Simulation summary

compound, system, functional, remark, adiabatic ionization energy [eV]
gaseous Co(PMe3), name: (trimethylphosphine)cobalt, ωB97M-V//ωB97X-D3(BJ), not checked against measurements; a ground state's spin is unsure; spin-contaminated, 5.15
gaseous TeCl(NHtBu), name: (tert-butylamido)chlorotellurium, PBE0-D3(BJ)//ωB97X-D3(BJ), not checked against measurements; the ion is at best metastable, 7.69